Simulation summary

| compound | symmetry | case | theory | result |
|---|---|---|---|---|
| RaBaCuScO3Te | No. 99 | - | r²SCAN+rVV10 | atomic volume 23 Å^3/atom |
| NaMgBi | No. 189 | - | DFT-r2SCAN | E_f -0.5 eV per atom |
| Sr3Ga3Ge2TaO14 | No. 150 | H interstitial (H_{i}) | r²SCAN, against HSE06's band edges | donor depth below Ec 1.27 eV; acceptor ionization energy ΔEA from the valence band edge 4.10 eV; depth ΔE of the deepest defect level from the closer of Ec and Ev 1.27 eV; H⁺ interstitial formation energy at the top of the valence band (chemical potential from H2 gas) -2.26 eV |
| Ba4CaGe2 | C2/c | - | DFT-PBEsol | E_f -0.5 eV per atom |